Computed values

PBEsol predicts that orthorhombic SnGe2SiO8 (Cmmm, No. 65) (-1.5% [100] uniaxial strain) has a longest Si–X distance (X = first-shell neighbor) of 1.875 Å and an average transverse strain of 0.198 %.
PBEsol predicts that HfWTi2Si4 (Pm) (-0.8% uniaxial strain along [100]) has a longest Si–X distance (X = first-shell neighbor) of 2.807 Å and an average transverse strain of 0.235 %.
PBEsol predicts that orthorhombic TiPtSi (Pnma, No. 62) (ε_biax = +2% in the (010) plane) has a longest Si–X distance (X = first-shell neighbor) of 2.757 Å and a strain perpendicular to the (010) plane of -1.963 %.
PBEsol predicts that orthorhombic CoNi4Si10 (Immm, No. 71) (ε_biax = +2% in the (010) plane) has a longest Si–X distance (X = first-shell neighbor) of 2.715 Å and a strain perpendicular to the (010) plane of -2.422 %.
PBE predicts that monoclinic Pt3PdSi4 (Pm, No. 6) (+1% [100] uniaxial strain) has a longest Si–X distance (X = first-shell neighbor) of 2.892 Å and an average transverse strain of -0.304 %.
r2SCAN predicts that monoclinic Ti2IrPdSi4 (Pm, No. 6) (ε_biax = +1.5% in the (001) plane) has a longest Si–X distance (X = first-shell neighbor) of 2.836 Å and a strain perpendicular to the (001) plane of -2.126 %.
PBE gives monoclinic Co4NiSi10 (C2/m, No. 12) (+1.6% [001] uniaxial strain) a longest Si–X distance (X = first-shell neighbor) of 2.765 Å and an average transverse strain of -0.577 %.
PBE predicts that monoclinic Hf2Ni2GeSi3 (Pm, No. 6) (+2% [100] uniaxial strain) has a longest Si–X distance (X = first-shell neighbor) of 2.362 Å and an average transverse strain of -0.820 %.
PBEsol gives orthorhombic Zr2VRu3Si3 (Amm2, No. 38) (+1.5% [001] uniaxial strain) a longest Si–X distance (X = first-shell neighbor) of 2.769 Å and an average transverse strain of -0.482 %.
PBEsol predicts that monoclinic IrPt3Ni4Si8 (Pm, No. 6) (+0.8% [100] uniaxial strain) has a longest Si–X distance (X = first-shell neighbor) of 2.859 Å and an average transverse strain of -0.230 %.
r2SCAN predicts that TiSiO4 (C2) (+1.5% uniaxial strain along [001]) has a longest Si–X distance (X = first-shell neighbor) of 1.617 Å and an average transverse strain of 0.430 %.
PBEsol predicts that orthorhombic NbWMoSi6 (Fmm2, No. 42) has a longest Si–X distance (X = first-shell neighbor) of 2.652 Å.
PBEsol predicts that orthorhombic TiNiSi4 (F222, No. 22) has a longest Si–X distance (X = first-shell neighbor) of 2.690 Å.
PBE gives monoclinic PdRuSi2 (P21/m, No. 11) (ε_biax = +1% in the (001) plane) a longest Si–X distance (X = first-shell neighbor) of 3.154 Å and a strain perpendicular to the (001) plane of -0.787 %.
PBEsol predicts that orthorhombic Pt2GeSi (Pmc21, No. 26) (ε_biax = +1% in the (001) plane) has a longest Si–X distance (X = first-shell neighbor) of 2.959 Å and a strain perpendicular to the (001) plane of -0.961 %.
PBEsol predicts that orthorhombic TiSi (Cmmm, No. 65) (ε_biax = -1% in the (010) plane) has a longest Si–X distance (X = first-shell neighbor) of 2.808 Å and a strain perpendicular to the (010) plane of 1.405 %.